First-principles data

We ran EAM (force field) on TiPd2Au4 (space group C2/m) (remark: without LO-TO splitting) and found that its highest zone-center phonon is 209 cm-1.
We ran GGA-PBEsol on NaSrHfNbO6 (space group F-43m) and found that its electron effective mass is 0.48 m_e.